Compound; Method; Remark; Total activation energy for diffusion [eV]
bulk diffusion of Ge in Rh; r²SCAN; this method missed its lab check; 3.08